First-principles data

[LAK ΔSCF on r2SCAN geometries] amorphous InGaZnO4 (cooled at 270 K/ps), In atom (with a share of the trapped electrons; neighbours O at 2.09, 2.16, 2.18 and 2.19 Å; nearest metal Ga at 2.88 Å; 1.9 Å from the defect) at an O vacancy (charge 0; the missing O was bonded to 2 In, 1 Ga and 1 Zn; nearest metals Ga at 1.6 Å, In at 1.9 Å, Zn at 2.0 Å, In at 2.3 Å and In at 3.6 Å) (remark: not checked against measurements; a learned potential made the glass): In 3d chemical shift in binding energy, referenced to the average of all In sites in the defect-free film = -0.18 eV
[r2SCAN ΔSCF] amorphous In2O3, In atom (with a share of the trapped electrons; neighbours O at 2.05, 2.20, 2.30 and 2.50 Å; nearest metal In at 2.90 Å; 3.86 Å from the defect) at interstitial H (charge -1; as a hydroxyl; nearest metals In at 2.7 Å, In at 2.9 Å, In at 2.9 Å, In at 3.0 Å and In at 3.2 Å) (remark: not checked against measurements; a learned potential made the glass; the structure isn't a minimum in HSE06; it may ionize in a larger cell; metals trap two of the electrons, and in HSE06 such forms are almost never as stable as charge +1; includes a lasting rearrangement of the glass; without the cell's charged background, about 0.2 eV higher per unit of positive charge): In 3d chemical shift in binding energy, referenced to the average of all In sites in the defect-free film = -0.39 eV
[LAK ΔSCF on r2SCAN geometries] amorphous oxide with a metal composition of In:Ga:Zn = 2:1:1, In atom (with a share of the trapped electrons; neighbours O at 2.16, 2.16, 2.24 and 2.48 Å; nearest metal In at 2.73 Å; 2.77 Å from the defect) at interstitial H (charge -1; as a hydroxyl; nearest metals In at 2.7 Å, In at 2.8 Å, In at 2.9 Å, Ga at 2.9 Å and Ga at 2.9 Å) (remark: not checked against measurements; a learned potential made the glass; metals trap two of the electrons, and in HSE06 such forms are almost never as stable as charge +1; includes a lasting rearrangement of the glass; without the cell's charged background, about 0.2 eV higher per unit of positive charge): In 3d chemical shift in binding energy, referenced to the average of all In sites in the defect-free film = -0.02 eV
[r2SCAN ΔSCF] amorphous oxide with a metal composition of In:Ga:Zn = 2:1:3, In atom (with a share of the trapped electrons; neighbours O at 2.08, 2.20 and 2.32 Å; nearest metal Zn at 2.61 Å; 1.65 Å from the defect) at an O vacancy (charge 0; the missing O was bonded to 2 In and 2 Zn; nearest metals Zn at 1.6 Å, In at 1.7 Å, In at 2.4 Å, Zn at 2.4 Å and Zn at 3.7 Å) (remark: not checked against measurements; a learned potential made the glass): In 3d chemical shift in binding energy, referenced to the average of all In sites in the defect-free film = -0.72 eV